Computed values

Formula	Symmetry	Functional	Remark	Mixing energy relative to Nb3In and Nb3Ga in the Pm-3n structure [meV/atom]
ordered Nb3In0.5Ga0.5	Pm-3	hybrid DFT (HSE06)	doubtful: it includes the strain energy of another functional's geometry	13.20